{"compound": "Fe₂PtNi", "space_group": "Pmm2", "method": "DFT (PBEsol)", "cell parameter a [angstrom]": 2.605, "unit cell dimension b [angstrom]": 4.175, "c-axis lattice parameter [angstrom]": 4.478, "density [g/cm^3]": 12.46, "mean distance to the closest neighbouring atom [angstrom]": 2.531, "d_min(Fe–first shell) [angstrom]": 2.503}
{"compound": "HfNbTi₂Si₄", "space_group": "Pmmm", "system": "under 4 GPa", "method": "DFT (r2SCAN)", "cell parameter a [angstrom]": 3.615, "unit cell dimension b [angstrom]": 4.439, "c-axis lattice parameter [angstrom]": 7.537, "density [g/cm^3]": 6.582, "mean distance to the closest neighbouring atom [angstrom]": 2.584, "d_min(Nb–first shell) [angstrom]": 2.659}
{"compound": "Mg2Cd6S3Se5", "space_group": "Cm", "method": "DFT (r2SCAN)", "cell parameter a [angstrom]": 28.52, "unit cell dimension b [angstrom]": 4.246, "c-axis lattice parameter [angstrom]": 7.354, "density [g/cm^3]": 4.687, "mean distance to the closest neighbouring atom [angstrom]": 2.556, "conventional-cell β [degrees]": 104.9}
{"compound": "ordered Ge₀.₅Si₀.₅O₂", "space_group": "P6₃", "system": "-0.5% isotropic strain within the (0001) plane", "method": "DFT (PBE)", "cell parameter a [angstrom]": 5.105, "c-axis lattice parameter [angstrom]": 8.964, "density [g/cm^3]": 2.704, "mean distance to the closest neighbouring atom [angstrom]": 1.645, "d_min(Si–first shell) [angstrom]": 1.615, "longest Si bond length in the first coordination shell [angstrom]": 1.635}
{"compound": "ordered W₀.₅Mo₁.₅N", "space_group": "Imm2", "method": "DFT (PBEsol)", "cell parameter a [angstrom]": 4.181, "unit cell dimension b [angstrom]": 4.208, "c-axis lattice parameter [angstrom]": 8.123, "density [g/cm^3]": 11.61, "mean distance to the closest neighbouring atom [angstrom]": 2.098, "d_min(W–first shell) [angstrom]": 2.086}
{"compound": "HoCr₃Mn₄O₁₂", "space_group": "Im3̄", "method": "PBE+U", "cell parameter a [angstrom]": 7.485}
{"compound": "ordered Sn₀.₅Si₂.₅N₄", "space_group": "R3̄m", "method": "DFT (PBEsol)", "cell parameter a [angstrom]": 5.612, "c-axis lattice parameter [angstrom]": 14.01, "density [g/cm^3]": 4.838, "mean distance to the closest neighbouring atom [angstrom]": 1.841}
{"compound": "TiIrO₄", "space_group": "Pmmm", "system": "+1% uniaxial deformation along [010]", "method": "DFT (PBE)", "cell parameter a [angstrom]": 3.076, "unit cell dimension b [angstrom]": 6.521, "c-axis lattice parameter [angstrom]": 6.542, "density [g/cm^3]": 7.695, "mean distance to the closest neighbouring atom [angstrom]": 1.985, "d_min(O–first shell) [angstrom]": 1.975}
{"compound": "NaCdSb", "space_group": "Pnma", "method": "DFT (r2SCAN)", "cell parameter a [angstrom]": 7.992, "unit cell dimension b [angstrom]": 4.745, "c-axis lattice parameter [angstrom]": 8.524, "density [g/cm^3]": 5.285, "mean distance to the closest neighbouring atom [angstrom]": 2.997, "d_min(Cd–first shell) [angstrom]": 2.890}
{"compound": "YSc2In2N5", "space_group": "R-3m", "system": "R-3m order with 0% unlike pairs", "method": "DFT (PBEsol)", "cell parameter a [angstrom]": 3.280, "c-axis lattice parameter [angstrom]": 39.78, "density [g/cm^3]": 6.431, "mean distance to the closest neighbouring atom [angstrom]": 2.292}
{"compound": "AgNa4Cl5", "space_group": "Immm", "system": "-1.5% biaxial strain in the (001) plane", "method": "DFT (PBEsol)", "cell parameter a [angstrom]": 3.891, "unit cell dimension b [angstrom]": 5.478, "c-axis lattice parameter [angstrom]": 19.83, "density [g/cm^3]": 2.962, "mean distance to the closest neighbouring atom [angstrom]": 2.739, "d_min(Cl–first shell) [angstrom]": 2.739}
{"compound": "Cs₂LiSbI₆", "space_group": "Fm3̄m", "method": "DFT (r2SCAN)", "cell parameter a [angstrom]": 12.01, "density [g/cm^3]": 4.432, "mean distance to the closest neighbouring atom [angstrom]": 3.244}